Within one-shot HSE06 on r2SCAN+rVV10 orbitals and geometries, an antipolar Pbca Hf0.5Zr0.5O2 (001) slab in vacuum (6 cation layers) (Miller indices for a 10.0 × 5.2 × 5.1 Å cell, alternate Hf and Zr planes, bare, 2 Y_Hf and 1 V_O per 53 Å² of cell area, dopants placed mid-slab) (remark: not checked against measurements; the k-mesh can miss a band edge) is found to have an ionization potential (IP) at the face with the higher vacuum level of 7.81 eV, an ionization potential (IP) at the face with the lower vacuum level of 7.32 eV, an electron affinity referenced to the higher of the slab's two vacuum levels of 2.79 eV, an EEA on the low-vacuum-level side of the slab of 2.30 eV and a theoretical bandgap energy (counting any surface states) of 5.02 eV.